First-principles data

r2SCAN molecular dynamics gives one impact of a neutral 25 eV Ar atom on amorphous SiO₂ with OSiMe3 and OH coverages of 2.1 and 2.1 nm⁻² respectively (θ = 0° from the surface normal, impact parameter b = 1.65 Å (H, height 1.5 Å) and 0.92 Å (O, depth 1.2 Å), T_slab = 0 K, depth = 0 at the topmost host atom, negative above) (remark: one trajectory, not a mean; a learned potential made the glass) a projectile–nearest-atom separation at 1.2 fs of 3.00 Å, a projectile–nearest-atom separation at 7.1 fs of 2.49 Å, a projectile–nearest-atom separation at 13 fs of 2.08 Å, a projectile–nearest-atom separation at 19 fs of 1.85 Å, a projectile–nearest-atom separation at 25 fs of 1.97 Å and a projectile–nearest-atom separation at 31.1 fs of 2.18 Å.
r2SCAN molecular dynamics predicts that one impact of a neutral 25 eV Kr atom on Si(100)-(2×1), with one F on each dimer atom (incident along the normal, on a line that passes 1.31 Å from Si 2.5 Å below the top and 0.63 Å from Si 3.9 Å below the top, slab at 0 K, depths below the host's highest atom, negative above it) (remark: one trajectory, not a mean) has a projectile–nearest-atom separation at 54.2 fs of 2.76 Å, a projectile–nearest-atom separation at 63.8 fs of 2.44 Å, a projectile–nearest-atom separation at 76.8 fs of 2.03 Å, a projectile–nearest-atom separation at 105.2 fs of 2.12 Å, a projectile–nearest-atom separation at 258.2 fs of 2.73 Å and a projectile–nearest-atom separation at 468.2 fs of 2.34 Å.
r2SCAN molecular dynamics gives one impact of a neutral 15 eV Ar atom on β-Si₃N₄(0001) (clean, reconstructed surface) (normal incidence, aimed 0.1 Å from the highest Si atom, along a line passing 0.10 Å from Si 0.6 Å below the top and 1.66 Å from N at the top, slab at 0 K, depths measured down from the host's highest atom, negative above it) (remark: one trajectory, not a mean) a projectile–nearest-atom separation at 68 fs of 3.02 Å, a projectile–nearest-atom separation at 87.8 fs of 3.37 Å, a projectile–nearest-atom separation at 106.7 fs of 3.66 Å and a projectile–nearest-atom separation at 125.1 fs of 4.03 Å.